{"formula": "Mo1 Pt2", "sg": "I4/mmm, #139", "xc": "r²SCAN", "Mo 4d orbital occupancy per atom": 5.1, "EF-referenced center of mass of the occupied Mo 4d partial DOS [eV]": -3.23, "Pt 5d orbital occupancy per atom": 8.9, "EF-referenced center of mass of the occupied Pt 5d partial DOS [eV]": -4.02}
{"formula": "Ba1 S6 Sn2 Zn1", "sg": "C2/c, #15", "xc": "r2SCAN+rVV10", "Ba 5p orbital occupancy per atom": 6.0, "centroid of the occupied Ba 5p PDOS (E_VBM = 0) [eV]": -12.19, "Zn 3d orbital occupancy per atom": 10, "centroid of the occupied Zn 3d PDOS (E_VBM = 0) [eV]": -6.07, "Sn 5s orbital occupancy per atom": 1.2, "centroid of the occupied Sn 5s PDOS (E_VBM = 0) [eV]": -8.19}
{"formula": "Ca2 Ir1 Ni3 Si4", "sg": "P-4m2, #115", "xc": "r²SCAN", "Ni 3d orbital occupancy per atom": 8.9, "EF-referenced center of mass of the occupied Ni 3d partial DOS [eV]": -2.38, "Ir 5d orbital occupancy per atom": 8.2, "EF-referenced center of mass of the occupied Ir 5d partial DOS [eV]": -3.70, "Si 3p orbital occupancy per atom": 3.2, "EF-referenced center of mass of the occupied Si 3p partial DOS [eV]": -3.69}
{"formula": "Ca3V2Si3O12", "sg": "P-1", "xc": "r2SCAN+U", "V 3d orbital occupancy per atom": 3.1, "centroid of the occupied V 3d PDOS (E_VBM = 0) [eV]": -2.44, "Si 3p orbital occupancy per atom": 0.9, "centroid of the occupied Si 3p PDOS (E_VBM = 0) [eV]": -6.04, "O 2p orbital occupancy per atom": 5.2, "centroid of the occupied O 2p PDOS (E_VBM = 0) [eV]": -4.38}